tetragonal SnFe2SrO6 in P4/mmm was studied in PBE, where its average DOS within approximately ±0.2 eV of the Fermi level equals 0.306 states/eV per atom, its spin polarisation in the vicinity of the Fermi level equals -1.38 % and its maximum atom-resolved spin moment equals 2.696 μB.
Within PBEsol, Ta6O13 in C2/m (+2.4% biaxial strain in the (001) plane, other dimensions held) is found to have a calculated bandgap energy of 0.00 eV.
Within GFN1-xTB (tight binding), monoclinic Ga3AlN4 in Cm (+3% [001]/[010] shear strain) is found to have an E_strained − E_unstrained of 1.953 meV per atom and a shear stress of 1.625 GPa.
monoclinic Al3Ga2In3N8 in Pm was studied in LDA, where its hole effective mass (harmonic mean over directions) equals 0.456 m_e.
monoclinic NiPdGe2 in P21/m ((001) plane strained biaxially by +1%) was studied in PBE, where its lattice parameter a equals 5.662 Å, its b lattice parameter equals 3.593 Å, its unit-cell edge length c equals 6.026 Å, its D_calc equals 8.409 g/cc, its average nearest-neighbor distance equals 2.426 Å and its distance from nickel to the closest atom in its first coordination shell equals 2.362 Å.
In the lab, ZnSe0.5Te0.5 (alloy, F-43m) shows a band gap of 2.3 eV. Within GW (G0W0 from PBE), trigonal Zn2SeTe in P3m1 is found to have a calculated direct band gap of 0.990 eV.
Within HSE06@PBE, HgZn3Te4 in P3m1 is found to have a calculated bandgap energy of 1.00 eV.
Sr3TiRuO7 in I4mm (-3% biaxial strain in the (110) plane) was studied in PBEsol (remark: doubtful), where its magnetization M equals 0.03 μ_B/atom.
A two-dimensional structure of TiZrTe4 (+0.75% in-plane biaxial strain) was studied in PBEsol, where its average nearest-neighbor distance equals 2.787 Å, its vertical distance between the top and bottom atoms equals 3.594 Å, its distance from tellurium to the closest atom in its first coordination shell equals 2.772 Å and its first-shell Te bond distance (max.) equals 2.863 Å.
In experiments on SnMgO3 (phase not stated), the optical gap is 3.38 eV (film, direct allowed, spray-deposited from 1:1 Mg:Sn solution, annealed at 500 C, Tauc plot). Within GW (G0W0 from PBE), cubic perovskite SnMgO3 is found to have a calculated bandgap energy of 2.05 eV.
Within PBEsol, rhombohedral Ta2Zr2HfN5 in R-3m is found to have an enthalpy of formation of -1.63 eV/atom.
BaPbTiO4 in I4mm was studied in revPBE (remark: doubtful), where its CBM effective mass equals 0.70 m_e.
Within PBE, TaMoC2 in P4/mmm (+2% uniaxial strain along [110]) is found to have an average Poisson strain of -0.332 %.
Within PBE, hexagonal Sn4Mn6YGe2 in P6/mmm is found to have an enthalpy of formation of -0.23 eV/atom.
Within SCAN, orthorhombic PbZrSr2O6 in Pmm2 (at 6 GPa) (remark: doubtful) is found to have a hole effective mass (harmonic mean over directions) of 1.089 m_e.
Experiment gives VLaO3 (Pnma) an ordered moment of 1.2 μB (for V). orthorhombic VLaO3 (AFM stacking of FM (110) layers) was studied in PBE, where its maximum atom-resolved spin moment equals 1.484 μB and its ΔE with respect to the FM-initialized state equals 58.02 meV per V atom.
trigonal Mo3S4Se2 in P3m1 was studied in rev-vdW-DF2, where its D_calc equals 5.720 g/cc, its average nearest-neighbor distance equals 2.454 Å, its lattice parameter a equals 3.210 Å, its unit-cell edge length c equals 18.68 Å and its average distance from the Mo site to its 6 nearest neighbors equals 2.472 Å.
hexagonal Co2PBr in P-6m2 ((0001) plane strained biaxially by -0.5%) was studied in PBE, where its minimum optical phonon frequency ω_min at the Γ point (imaginary modes negative) equals 34.55 cm-1.
monoclinic InAl3Hg2Se8 in C2 was studied in HSE06@PBE, where its calculated bandgap energy equals 2.14 eV.
trigonal NbHf2N3 in P-3m1 was studied in optB88-vdW (remark: doubtful: it includes the strain energy of another functional's geometry), where its enthalpy of formation equals -1.81 eV/atom.
Within vdW-DF-cx, trigonal Co2Ag in P-3m1 is found to have an average DOS within approximately ±0.2 eV of the Fermi level of 0.697 states/eV per atom, a Fermi-surface average of vF of 4.086 10⁵ m/s, a spin polarisation in the vicinity of the Fermi level of -53.88 % and a maximum atom-resolved spin moment of 1.655 μB.
trigonal Zn2CdMgO4 in P3m1 (P3m1 atomic arrangement with 30% mixed pairs) was studied in PBEsol, where its volume per atom equals 12.9 Å³ per atom.
rhombohedral Ga2YLaO6 in R32 was studied in PBEsol, where its D_calc equals 6.783 g/cc, its average nearest-neighbor distance equals 2.035 Å, its lattice parameter a equals 5.478 Å, its unit-cell edge length c equals 13.09 Å and its average distance from the Ga site to its 6 nearest neighbors equals 1.973 Å.
Within WC, CaC2-III (remark: doubtful: it includes the strain energy of another functional's geometry) is found to have a relative energy E_rel (reference: I4/mmm structure) of 3.28 meV per atom.